| Compound | Case | Method | Remark | Result |
|---|---|---|---|---|
| aqueous cleavage of the Zn-O bond of Zn(OH)(H2O)2-OIn(OH)2(H2O) (a cluster model of an oxide of In, Ga, Zn or Sn, such as IGZO or ITO) by HF with H3O⁺ | microsolvated by 3 additional H2O, c(preassociated etchant) = 1 mol/L, entering ligand first adds to the metal center | ωB97M-V/C-PCM//B3LYP-D4 | this method missed its lab check; the metal has fewer neighbors than in many solids, so may react far more easily than its film; the metal may hold too few waters; ωB97M-V's barriers on metals are below measured ones; forms with a further bridge, which can be much lower, were left out | Gibbs energy barrier at 25 °C (largest rise from the reactants or any minimum reached first) 37.7 kJ/mol; log10 of the Eyring rate per bond in s⁻¹ (25 °C, 1 mol/L of preassociated etchant) 6.2 |
| interface model of orthorhombic Hf0.5Zr0.5O2(100) on a-SiO2 | Zr atom (bonded to 6 O at 2.06 to 2.21 Å and 1 F at 2.07 Å; bonded to the added F; 1.6 Å into the orthorhombic Hf0.5Zr0.5O2 from the interface) at an O vacancy with added F (charge +1; 0.7 Å into the orthorhombic Hf0.5Zr0.5O2 from the interface) in a stack | DFT-HSE06 | one small model of the interface; the alloy is an ordered stand-in | intrinsic-atomic-orbital (IAO) charge of Zr (ground state) 1.64 e |
| SrTiO3 (perovskite, 8 f.u. cell, 6 Zr in place of Ti) | single SQS, zero stress, space group P21, pseudocubic axes with a ≤ b ≤ c | DFT (LDA) | the same calculation in r2SCAN+rVV10 missed its lab check; the cell is polar, so this may be a frozen ferroelectric's response; omits the quantum motion that keeps real SrTiO3 non-polar | soft-mode share of the ionic permittivity along a 0.10 |
| La-doped HfO2/SiO2/Si(001) | Si atom (bonded to 1 F at 1.60 Å, 1 O at 1.64 Å and 2 Si at 2.33 Å; bonded to the added F; 0.6 Å into the Si from the Si/SiO2 interface at the channel's upper face) at a Si dangling bond (backed by two Si and one O) with added F (charge 0; 0.1 Å into the amorphous SiO2 from the Si/SiO2 interface at the channel's upper face) in a stack | PBEsol ΔSCF on HSE06 geometries | atoms' shifts narrowly missed their lab check; one small model of the interface; the frozen core made Si's shifts 12% too large in test molecules | core-level Si 2p binding-energy shift (relative to the mean line inside the Si without the defect) 1.79 eV; initial-state part of the Si 2p shift (relative to the mean line inside the Si without the defect) 1.04 eV; final-state (screening) part of the Si 2p shift (relative to the mean line inside the Si without the defect) 0.75 eV |
| Si2Cl6* → 2 SiCl3* on Si-terminated NiSi2(111) with 5.2 CH2CHCH2/nm² preadsorbed | slab cell with a surface area of 1.15 nm² | optB88-vdW//rev-vdW-DF2 | the same calculation in rev-vdW-DF2 missed its lab check on clean surfaces' barriers; the surface itself rearranges; the layer has a lower arrangement that the search missed; the barrier may be too high, as the path starts above the reactants' lowest state; the layer rearranges into a higher form than its reference, and a lower one may exist; the search may have missed a lower arrangement of the layer; the barrier may be too low, as DFT didn't follow the whole path | activation barrier from the adsorbed reactant 6.85 eV |
| m-zirconium oxide | Ge at the Zr position next to Sc at the Zr position, charge 0, spin 1/2, about C1 symmetry, nucleus: O with 1 Ge at 1.86 Å and 1 Zr at 2.17 Å, with the most spin | DD-PBE0 on HSE06 geometries | a lower, rearranged state exists | isotropic ¹⁷O hyperfine coupling a -49.7 MHz; axial ¹⁷O hyperfine coupling b (A∥ = a + 2b) -88.0 MHz; quadrupole coupling eQVzz/h of ¹⁷O 9.10 MHz; net spin on the atom (in its Voronoi cell) 0.555 electrons |
| pristine GaN(10-10) | ordered monolayer of the carboxylic acid C12H25NO2 (R-COOH → RCOO* + H*, R = 11-aminoundecyl, H* on a surface anion), areal density 2.43 nm⁻², 2-molecule supercell | rev-vdW-DF2 | this kind of calculation missed its lab check; such changes were mostly too negative | change in work function on coating (the step in the vacuum level, with no band bending) -1.25 eV |
| P42/nmc HfO2 containing 6.25 cation% Al, 6.25 cation% Gd and compensating vacancies on 3.12% of O sites | fully relaxed Hf28Al2Gd2O62 supercell, one special quasi-random structure | DFT-PBEsol | not checked against measurements; the tetragonal cell is distorted, and is tetragonal only on average | mean optical permittivity 4.96 |